Computed values

PBE run on cubic VN finished: mean density of states in a window of roughly ±0.2 eV centred on EF = 0.848 states/eV per atom, mean carrier speed at the Fermi energy = 4.275 10⁵ m/s, Hill shear modulus = 159.2 GPa, Young's modulus (Voigt–Reuss–Hill average) = 408.5 GPa, c11 = 611.0 GPa, c12 = 165.6 GPa [lab value: shear modulus 142 GPa (NaCl type), Young's modulus 357 GPa (NaCl type); VN (cubic, Fm-3m): C11 537 GPa (epitaxial single-crystal film on MgO(001), 2.6 um thick, SAW velocity directional variation), C12 142 GPa (epitaxial single-crystal film on MgO(001), 2.6 um thick, SAW velocity directional variation)]
LDA run on InSn (space group P63/mmc), +1% biaxial strain in the (11-20) plane, other dimensions held (remark: doubtful) finished: mean density of states in a window of roughly ±0.2 eV centred on EF = 0.559 states/eV per atom, mean carrier speed at the Fermi energy = 10.61 10⁵ m/s
rSCAN run on AgSi3 (space group P-6m2) (remark: doubtful) finished: mean density of states in a window of roughly ±0.2 eV centred on EF = 0.358 states/eV per atom, mean carrier speed at the Fermi energy = 10.18 10⁵ m/s
LDA run on CoFe3 (space group P4/mmm), +0.75% equibiaxial strain in (001) finished: mean density of states in a window of roughly ±0.2 eV centred on EF = 0.832 states/eV per atom, mean carrier speed at the Fermi energy = 2.847 10⁵ m/s, spin polarization near the Fermi level = 0.64 %, highest spin magnetic moment among all atomic sites = 2.442 Bohr magnetons